{"formula": "H-modified Mo(110) (21.5 H nm⁻² added to the bare surface)", "case": "recoil ejection of Mo from the surface, kick along the outward normal to the Mo atom, which has 10 Mo-Mo and 4 Mo-H bonds to the surface and lies 1.17 Å below the highest atom, 0.84 nm² cell at 0 K, one trajectory after a recoil of 10.13 eV", "xc": "r²SCAN molecular dynamics", "rise of the Mo (at 13.22 fs) [Å]": 0.58, "rise of the Mo (at 23.97 fs) [Å]": 1.01, "rise of the Mo (at 37.17 fs) [Å]": 1.52, "rise of the Mo (at 52.57 fs) [Å]": 2.06, "rise of the Mo (at 67.97 fs) [Å]": 2.54, "rise of the Mo (at 85.57 fs) [Å]": 3.00}